Simulation summary

Calculations on Ge5Si7 in #25 with GGA-PBEsol yield an atomic volume of 21 A^3/atom.

With GGA-PBE, we obtain for Cd2Re2O7 in Fd-3m (remark: doubtful: it includes the strain energy of another functional's geometry) an E_form of -1.3 eV/atom.